Computed values

Compound, Theory, Remark, Ea relative to separately adsorbed reactants [eV]
elementary step BH3* + F* → BH2* + HF* on Ru(0001), optB88-vdW//rev-vdW-DF2, the same calculation in rev-vdW-DF2 missed its lab check, 1.13